{"formula": "W-6Os (ε_glide = −0.6%, ε_normal = +1%)", "xc": "VASP (PBE) with the Peierls-Nabarro model", "shear modulus G [GPa]": 160, "tetragonal shear modulus C′ [GPa]": 165, "Peierls–Nabarro stress [GPa]": 3.03}
{"formula": "thorium nitride fluoride", "sg": "R-3m", "xc": "DFT (r2SCAN)", "G [GPa]": 67, "Young modulus [GPa]": 174}
{"formula": "CoRh3O6", "sg": "P21", "xc": "DFT (r2SCAN)", "G [GPa]": 132, "Young modulus [GPa]": 339}
{"formula": "Sc2NF3", "sg": "Pn-3m", "xc": "DFT (r2SCAN)", "G [GPa]": 75, "Young modulus [GPa]": 195}